Calculated properties

TASK on r²SCAN+rVV10 geometries predicts that 2H-MoS2 (P63/mmc) doped on the Mo site to Ta/(Ta + Mo) = 12.5% (2.3×10²¹ cm⁻³) (layered crystal in bulk form, neutral dopant superlattice, r2SCAN+rVV10 cell parameters of the undoped host, SOC excluded) (remark: not checked against measurements) has an energy of the conduction valley at K relative to the valley between Γ and K (undoped host) of -0.072 eV.
TASK on r²SCAN+rVV10 geometries gives S-site-doped 2H-MoS2 (P63/mmc) with an atomic ratio O/(S + O) of 2.08% (7.7×10²⁰ cm⁻³) (layered crystal in bulk form, neutral dopant superlattice, r2SCAN+rVV10 cell parameters of the undoped host, SOC excluded) (remark: not checked against measurements) an energy of the conduction valley at K relative to the valley between Γ and K (undoped host) of -0.071 eV and a change on doping in the energy of the conduction valley at K relative to the valley between Γ and K of -0.072 eV.